crystal  case  theory  closest-contact distance between adsorbate O and surface Ge atoms not bonded to each other [Å]  largest change in d(O–H) from the free to the adsorbed molecule [Å]
H2O adsorbed on Ge(100)-(2×1), with one H on each dimer atom  coverage 0.78 per nm², intact  r2SCAN+rVV10  3.30  0.003